First-principles data

| Compound | Symmetry | Case | Functional | Remark | Result | measured |
|---|---|---|---|---|---|---|
| OsPd8 | No. 139 | - | PBEsol | - | incompressibility 222 GPa | - |
| Mo2Pd2GeSi | No. 26 | - | r2SCAN | - | Debye temperature from elastic constants 372.9 K | - |
| YGa2AlN4 | No. 82 | - | r2SCAN | - | incompressibility 170 GPa | - |
| BaOCl | No. 12 | - | r2SCAN | - | average volume per atom 37 Å³ per atom | - |
| In5Sn2 | No. 12 | [100] axis strained uniaxially by +1% | LDA | doubtful | near-Fermi-level density of states (DOS, window half-width ≈ 0.2 eV) 0.454 states/eV per atom | - |
| cubic BaSnO3 | No. 221 | at a pressure of 2 GPa | LDA | - | calculated E_gap 1.3 eV | BaSnO3 (perovskite, Pm-3m) at ambient pressure: band gap = 3.1 eV |
| Zr3Bi2Sb | No. 63 | - | HSE12s | - | near-Fermi-level density of states (DOS, window half-width ≈ 0.4 eV) 0.485 states/eV per atom | - |
| infinite-layer SrCuO2 | P4/mmm | at 8 GPa | r²SCAN+rVV10 | - | near-Fermi-level density of states (DOS, window half-width ≈ 0.2 eV) 0.168 states/eV per atom; mean carrier speed at the Fermi energy 7.029 10⁵ m/s | - |
| HfSnS2Se2 | P-3m1 | - | PET-OMat-S+D3(BJ) (machine-learned potential) | - | average volume per atom 24 Å³ per atom | - |
| La2STeH2 | No. 164 | [1-100] axis strained uniaxially by +1% | PET-MAD-S 1.6+D3(BJ) (machine-learned potential) | - | average volume per atom 20 Å³ per atom | - |
| In6P3AsSb2 | No. 156 | uniaxial strain ∥ [0001]: +2%, transverse dimensions constant | OFR2 | - | energy relative to the unstrained structure 4.134 meV/atom; uniaxial stress σ (positive in tension) 1.934 GPa | - |
| Cs2La2SSe3 | P3m1 | - | HSE06 | - | calculated minimum direct energy gap 3.365 eV; directionally averaged hole effective mass (harmonic mean) 0.820 m_e | - |
| Ag8In3Sn | R3m | - | optPBE-vdW | - | average volume per atom 21 Å³ per atom | - |
| ordered PbS0.25Te0.75 | No. 123 | uniaxial strain ∥ [001]: +2%, transverse dimensions constant | HSE06 | - | average distance from each atom to its closest neighbor 3.145 angstrom; min. Te–1NN distance 3.200 angstrom; distance from Te to its farthest first-shell neighbor 3.468 angstrom | - |
| PbGe4SiN8 | No. 82 | - | SCAN+rVV10 | - | electron band mass 0.20 m_e | - |
| ordered Hf2.5Zr0.5Se4 | No. 1 | [001] axis strained uniaxially by +1% | r2SCAN | - | distance from Se to its farthest first-shell neighbor 2.917 angstrom; average strain perpendicular to the loading direction -0.330 % | - |
| Sc6Sn2O | No. 164 | - | PBEsol | - | near-Fermi-level density of states (DOS, window half-width ≈ 0.2 eV) 1.177 states/eV per atom | - |
| MnHgF2 | No. 12 | under biaxial strain of +3% in the (001) plane, other dimensions fixed | PBEsol+DMFT | - | long-time d-shell moment in the paramagnet (maximum over sites) 4.928 μ_B; maximum instantaneous local moment of a d shell 4.935 μ_B | - |
| cubic Laves phase EuRh2 | - | - | WC | - | near-Fermi-level density of states (DOS, window half-width ≈ 0.2 eV) 2.583 states/eV per atom; spin polarization ratio near the Fermi energy 76.31 %; maximum atom-resolved spin moment 6.552 μ_B | - |
| NbCu3 | No. 139 | - | MACE-MPA-0 (machine-learned potential) | - | E_form 0.1 eV atom⁻¹ | - |
| ScGeSbSe4 | No. 160 | - | rev-vdW-DF2 | - | E_form -0.8 eV atom⁻¹ | - |
| CuV2O6 | No. 2 | -2.4% biaxial strain parallel to (001) | PBEsol | - | average volume per atom 12 Å³ per atom | - |
| Ti4Fe5Ga | P4/mmm | - | LDA | - | near-Fermi-level density of states (DOS, window half-width ≈ 0.2 eV) 0.442 states/eV per atom | - |
| IrTi7 | No. 10 | - | PBEsol | - | E_form -0.2 eV atom⁻¹ | - |
| Y2Ru3Cu | No. 166 | - | PET-OMat-S (machine-learned potential) | - | E_form -0.3 eV atom⁻¹ | - |
| Ti3MnPd4 | No. 123 | -0.8% biaxial strain parallel to (001) | r²SCAN+rVV10 | - | near-Fermi-level density of states (DOS, window half-width ≈ 0.2 eV) 0.543 states/eV per atom | - |
| La4WSe2S | No. 69 | - | SevenNet-l3i5 (machine-learned potential) | - | minimum optical phonon frequency ω_min at the Γ point (imaginary modes negative) -27.99 cm⁻¹ | - |
| CuAl6 | No. 12 | at a pressure of 10 GPa | HSE06 | - | calculated E_gap 0.0 eV | - |
| Cu4Al | No. 198 | +3% biaxial strain parallel to (001) | LDA | - | near-Fermi-level density of states (DOS, window half-width ≈ 0.4 eV) 0.286 states/eV per atom | - |
| Au2Co2TeO6 | C2/m | +4.5% biaxial strain in the (010) plane, other dimensions held | HSE06 | - | net magnetic moment μ 0.5 μB per atom | - |
| CrMn2Pt | No. 225 | - | PBEsol | doubtful | elastic constant C12 130.7 GPa; elastic constant C44 106.9 GPa; maximum atom-resolved spin moment 3.324 μ_B; isotropic Poisson ratio (VRH) 0.332 | - |
| PdGeS | Pca21 | - | PET-MAD-S 1.6 (machine-learned potential) | - | incompressibility 115 GPa | - |